Compound & Space group & Theory & 5p orbital population per Sn atom (occupied states) & Occupied Sn 5p band center relative to the Fermi level [eV] \\
\hline
Pd9Sn2Y & P4/mmm & r²SCAN & 2.3 & -4.36 \\